rhombohedral Bi2Te2S (0001)/cubic InP (111)A junction, coincidence cell 2 / r2SCAN+rVV10 with HSE06 band edges / band offset VBM(Bi2Te2S) − VBM(InP): -0.821 eV / band offset CBM(Bi2Te2S) − CBM(InP): -1.97 eV
P21/c La2SiO5(10-1) on I4/mmm K2HgO2(101), fit 2 / r2SCAN+rVV10 with HSE06 band edges / band offset VBM(La2SiO5) − VBM(K2HgO2): -0.658 eV / band offset CBM(La2SiO5) − CBM(K2HgO2): 2.30 eV